Calculated properties

r²SCAN run on CdHg2Se3 (Cmc2_1) finished: ΔH_f = -0.40 eV per atom
GGA-PBEsol run on Co3Si (P6_3/mmc), W_Co defect, 1 in 18 finished: electronic density of states near the Fermi level (within about 0.4 eV) = 1.208 states/eV per atom
HSE06+D3(BJ) run on Zr2Sn3S10 (P-3m1), S_Sn[0] defect (site 2 of 2), 45-atom cell, from the pure elements (remark: doubtful: it includes the strain energy of another functional's geometry) finished: formation enthalpy = 3.75 eV
GAM run on Ti4AgIn3 (I4/mmm), v_In[0] defect (next to 4 In and 8 Ti), 32-atom cell finished: electronic density of states near the Fermi level (within about 0.4 eV) = 1.199 states/eV per atom
B1WC run on In2Al2PAs3 (P3m1) finished: theoretical largest energy gap near the Fermi level = 1.351 eV, theoretical gap between the highest occupied and lowest unoccupied levels = 1.351 eV
GGA-PBEsol run on RuCoNi (100) (C2/m), 15.7 Å film finished: electronic density of states near the Fermi level (within about 0.2 eV) = 1.392 states/eV per atom, degree of spin polarisation around E_F = -5.40 %, highest spin moment of any atom = 1.179 μB
GGA-PBEsol run on orthorhombic beryllium silicon nitride (Pna2_1), Cr_Si defect, 1 in 8 finished: energy of substitution = 3.35 eV
DFT-LDA run on NiSiP2 (P3m1), (11-20) surface, 8.6 Å film finished: electronic density of states near the Fermi level (within about 0.2 eV) = 0.398 states/eV per atom
PET-OMat-S (machine-learned potential) run on Sc4Y4As4BiSb3 (R3m) finished: C44 = 51.60 GPa, frequency of the highest optical mode at Γ in the computed cell = 227.2 cm-1, mixing enthalpy with respect to R3m ScYAsSb and R3m ScYAsBi = 1.370 meV/atom, Voigt-Reuss-Hill Poisson ratio ν_VRH = 0.272, polycrystalline P-wave velocity = 4.469 km/s, transverse sound velocity v_t of the polycrystalline aggregate = 2.500 km/s
GGA-PBEsol run on Hf3RuPd2 (P4/mmm) finished: C33 = 243.4 GPa, C44 = 56.31 GPa, Voigt-Reuss-Hill Poisson ratio ν_VRH = 0.369, polycrystalline P-wave velocity = 4.264 km/s, transverse sound velocity v_t of the polycrystalline aggregate = 1.945 km/s, Debye characteristic temperature from elastic data = 252.3 K
HSE run on bismuth tetratitanate (C2/m), Zr_Ti defect (site 2 of 2), 1 in 8 (remark: doubtful: it includes the strain energy of another functional's geometry) finished: energy of substitution = -0.64 eV
GGA-PBEsol run on In2AlNAs2 (11-20) (P3m1), 7.9 Å film finished: EA = 4.50 eV
HSE run on Ru2RhCo3 (11-20) (P3m1), 7.9 Å film (remark: doubtful: it includes the strain energy of another functional's geometry) finished: surface formation energy = 2.40 J/m^2
DFT-LDA run on SnBiSe (P3m1), isolated sheet, 1 layer (remark: doubtful: it includes the strain energy of another functional's geometry) finished: ΔH_f = -0.09 eV per atom
PET-OMat-S (machine-learned potential) run on Ba3Sr5Ca2Zn2 (Imm2) finished: ΔH_f = -0.05 eV per atom
GFN1-xTB (tight binding) run on SnSi2N4 (Pm) (remark: doubtful) finished: orientationally averaged effective hole mass (harmonic average) = 3.834 m0